According to hybrid DFT (HSE06), the (101̄0) Zr₂Pd₄ZnAl surface (P3̄m1, #164) (7.4 Å thick) has a near-Fermi-level density of states (DOS, window half-width ≈ 0.2 eV) of 0.363 states/eV per atom.
According to PET-OMat-S (machine-learned potential), Ti₄Ag₃Au₅ (Imm2, #44) has an arithmetic mean of the Voigt and Reuss shear moduli of 31.70 GPa, a Young's modulus (Voigt–Reuss–Hill average) of 86.92 GPa, a frequency of the highest optical mode at Γ in the computed cell of 301.2 cm^-1, a VRH Poisson's ratio of 0.371, a longitudinal sound velocity vl (polycrystalline) of 3.617 km s⁻¹ and a shear sound speed (polycrystalline) of 1.638 km s⁻¹.
At the hybrid DFT (HSE06) level, Ag6SnSb (P-6m2) shows a near-Fermi-level density of states (DOS, window half-width ≈ 0.4 eV) of 0.237 states/eV per atom.
At the AM05 level, a neutral Sn-on-Cd antisite (Sn_{Cd}) in Pb₂CdSnSe₄ (P2/m, #10) (32-atom supercell, referenced to the pure elements) (remark: doubtful: it includes the strain energy of another functional's geometry) shows a defect formation enthalpy ΔHf of -0.08 eV.
At the MACE-MPA-0+D3(BJ) (machine-learned potential) level, a neutral S vacancy defect (Vac_{S}) in ordered ZnS₀.₂₅Se₀.₂₅Te₀.₅ (Pmm2, #25) (32-atom supercell, referenced to the pure elements) shows a defect formation enthalpy ΔHf of 3.80 eV.
According to DFT (r2SCAN), the (110) W₄Rh₅Zn surface (P4/mmm, #123) (5.8 Å thick) has a surface energy γ of 3.10 J m-2.
According to SOGGA, a neutral Al vacancy (7-fold site) in CaFe2Al3 (Cmcm) (24-atom cell, from the pure elements) (remark: doubtful: it includes the strain energy of another functional's geometry) has a defect formation enthalpy ΔHf of 2.93 eV.
According to optPBE-vdW, the (0001) MnFe₄ surface (R3̄m, #166) (12.1 Å thick) (remark: doubtful: it includes the strain energy of another functional's geometry) has a surface energy γ of 2.85 J m-2.
At the r²SCAN+rVV10 level, Sn on the Al site (Sn_{Al}) in Nb₂Cr₃Al (R3̄m, #166) (1/4 substitution) shows a near-Fermi-level density of states (DOS, window half-width ≈ 0.4 eV) of 0.597 states/eV per atom.
At the BEEF-vdW level, the (110) MgRhCuSn surface (F4̄3m, #216) (4.4 Å thick) (remark: doubtful) shows a near-Fermi-level density of states (DOS, window half-width ≈ 0.2 eV) of 0.611 states/eV per atom.
According to PET-OMat-S (machine-learned potential), a neutral Pd vacancy defect (Vac_{Pd}) (site 2 of 4) in Y₂TiPd₉ (P4/mmm, #123) (24-atom supercell, referenced to the pure elements) has a defect formation enthalpy ΔHf of 1.50 eV.
According to DFT (PBEsol), Pd on the Ru site (Pd_{Ru}) in Ru₂B₃ (P6₃/mmc, #194) (6.25% Pd-doped) has a near-Fermi-level density of states (DOS, window half-width ≈ 0.4 eV) of 0.235 states/eV per atom.
According to optB88-vdW, a neutral In-on-Rh antisite (In_{Rh}) in Rh₂NiInB (P4/mmm, #123) (30-atom supercell, referenced to the pure elements) (remark: doubtful: it includes the strain energy of another functional's geometry) has a defect formation enthalpy ΔHf of 3.52 eV.
According to DFT (r2SCAN), the (11-20) surface of Pb3SnS3Se (R3m) (6.3 Å film) (remark: doubtful: the cell's symmetry or starting geometry may have kept it from a lower structure) has an E_vac − E_CBM of 3.79 eV.
At the MGGAC level, Pd₂B (Pnnm, #58) shows a near-Fermi-level density of states (DOS, window half-width ≈ 0.2 eV) of 0.265 states/eV per atom.
At the DFT (r2SCAN) level, the (100) Sr₂Ti₂Bi₂OF₂ surface (I4/mmm, #139) (6.1 Å thick) shows a work function Φ of 2.82 eV.
At the DFT (r2SCAN) level, the (001) surface of FeCo3Ge (Cmcm) (5.9 Å film) shows a surface energy γ of 2.02 J m-2.
According to hybrid DFT (HSE06), P on the Se site (P_{Se}) in CoSe (cobalt(II) selenide) (R3m, #160) (1/15 substitution) has a substitution energy of 0.00 eV.
According to DFT (PBEsol), a neutral Ba vacancy (site 1 of 2) in Ba6RhPd (C2/m) (32-atom cell) has a near-Fermi-level density of states (DOS, window half-width ≈ 0.4 eV) of 0.791 states/eV per atom.
According to hybrid DFT (HSE06), LiLa₂O₃H (Immm, #71) has a formation energy of -2.65 eV per atom.
According to SevenNet-0 (machine-learned potential), a neutral Ga-on-Te antisite (Ga_{Te}) in Y₄GaTeSe₂ (P2/m, #10) (32-atom supercell, referenced to the pure elements) has a defect formation enthalpy ΔHf of 1.48 eV.
According to HISS, a neutral Bi-on-In antisite (site 2 of 3) in In5Sn2Bi4 (P2/m) (33-atom cell) has a near-Fermi-level density of states (DOS, window half-width ≈ 0.4 eV) of 0.420 states/eV per atom.
At the r²SCAN+rVV10 level, a neutral Ni vacancy defect (Vac_{Ni}) (next to 4 Mn, 2 Ni and 6 Pd) in Mn₂CoPd₂Ni₃ (Pmm2, #25) (supercell of 32 atoms) shows a near-Fermi-level density of states (DOS, window half-width ≈ 0.4 eV) of 0.611 states/eV per atom, a spin polarisation of the electronic states near the Fermi level of -47.40 %, a total spin magnetic moment of the cell of 48.95 μB and a maximum spin magnetic moment on a single atom of 4.029 μB.
According to DFT (PBEsol), the (100) Zn₂Sn₂GeO₈ surface (C2/m, #12) (15.6 Å thick) has an E_vac − E_CBM of 5.55 eV.